Calculated properties

Mg$_2$AgO$_6$I in R3, neutral Mg self-interstitial (Mg$_{\mathrm{i}}$), pure-element reservoirs, 40-atom supercell by HSE06 (remark: doubtful: it includes the strain energy of another functional's geometry) → formation energy -2.38 eV
Cd$_2$SnSiAs$_4$ in I$\bar{4}$, (100)-oriented surface, thickness t = 9.0 Å by HSE06 → electron affinity 3.97 eV
Cu$_6$InSi in Pmm2, neutral Cu-on-Si antisite (CuSi), pure-element reservoirs, 32-atom supercell by HSE06 (remark: doubtful: it includes the strain energy of another functional's geometry) → formation energy 0.30 eV
WTi2VC4 in R-3m, Zr substituting for W, 1 in 4 by r2SCAN → a-axis lattice constant 3.046 Å, c-axis lattice parameter 29.86 Å, average distance from the dopant site to its 6 nearest neighbors 2.231 Å, relative change in mean atomic volume 1.563 %
TeAsI in P21/m, sheet, 3 layers by HISS+SOC → electron affinity 4.44 eV
LiSr4Bi3O12 in Im-3m by TASK (remark: doubtful) → hole effective mass m$_h$* harmonically averaged over directions 1.290 m₀
Au5Ag2 in C2/c, (100) surface, 12.8 Å film by HISS (remark: doubtful: it includes the strain energy of another functional's geometry) → specific surface energy 1.08 J/m²
YOs$_3$B$_2$ in P6/mmm, neutral Os-on-Y antisite (OsY), pure-element reservoirs, 36-atom supercell by PBEsol → formation energy 3.31 eV
Mg$_2$GeO$_4$ in Fd$\bar{3}$m, B substituting for Ge (BGe), 1 in every 8 substituted by LDA → theoretical largest gap near E$_F$ 3.050 eV, theoretical electronic gap between occupied and empty levels 0.000 eV; vs experiment: Mg2GeO4 (spinel, Fd-3m): optical gap 5.1 eV (film, spectroscopic ellipsometry)
BaCrO$_4$ in Cmcm, (001)-oriented surface, thickness t = 11.9 Å by optB88-vdW → theoretical direct gap E$_g$,dir 2.643 eV; vs experiment: bulk BaCrO4 (Pnma): band gap 2.63 eV
Al$_3$B$_2$P$_3$As$_2$ in R3m by LDA → theoretical largest gap near E$_F$ 0.534 eV, theoretical electronic gap between occupied and empty levels 0.534 eV
Au$_4$Mg$_2$SiGeS$_6$Se$_2$ in Cm by PBE0-1/3 (remark: doubtful: it includes the strain energy of another functional's geometry) → mixing energy relative to Au$_2$MgSiS$_3$Se and Au$_2$MgGeS$_3$Se in the Cm structure 0.520 meV/atom
Ge by r2SCAN+D3(BJ) → theoretical largest gap near E$_F$ 0.480 eV, theoretical electronic gap between occupied and empty levels 0.480 eV
Sr$_2$MgRh$_4$Ge$_3$ in P$\bar{4}$m2, neutral Ge-on-Rh antisite (GeRh) (site 2 of 3), pure-element reservoirs, 30-atom supercell by r2SCAN → formation energy 2.01 eV
PdF4 in Cmce, sheet, 1 layer by MS1 → density of states within about 0.2 eV of the Fermi energy 0.403 states/eV per atom
MgZn$_7$Se$_2$Te$_6$ in Cm, In substituting for Zn (InZn) (site 6 of 7), 1 in every 14 substituted by rMS-RPBEl (remark: doubtful: it includes the strain energy of another functional's geometry) → substitution energy E$_{sub}$ 1.05 eV
Sc3GaO in Pm-3m, F substituting for O, 1 in 7 by HSE06 → density of states within about 0.4 eV of the Fermi energy 0.586 states/eV per atom
PdGaF$_6$ in P$\bar{1}$, (010)-oriented surface, thickness t = 7.5 Å by PBEsol → specific surface energy 0.45 J/m²
LaPd3In2 in P63/mmc by HSE06 → stiffness matrix element C33 119.7 GPa, stiffness matrix element C44 29.91 GPa, Hill-averaged Poisson ratio 0.349
FeAlSi in I4mm, Zn substituting for Al (ZnAl), 1 in every 9 substituted by PBEsol → density of states within about 0.4 eV of the Fermi energy 0.345 states/eV per atom, spin polarization near the Fermi level -6.40 %, total spin moment m$_s$ of the cell 7.664 Bohr magnetons, largest local spin magnetic moment μ$_{spin}$ 0.977 Bohr magnetons
Hf$_2$Ga$_2$Al in Fdd2, neutral Ga-on-Al antisite (GaAl), 30 atoms per supercell by AM05 → density of states within about 0.4 eV of the Fermi energy 0.489 states/eV per atom
Sr$_4$PoS$_3$ in Pm$\bar{3}$m by PBEsol → static k value 16.2
MoRu$_2$Ni in P4/mmm by r2SCAN → density of states within about 0.4 eV of the Fermi energy 0.765 states/eV per atom
Cs$_2$TaI$_6$ in Fm$\bar{3}$m by r2SCAN → density of states within about 0.2 eV of the Fermi energy 1.077 states/eV per atom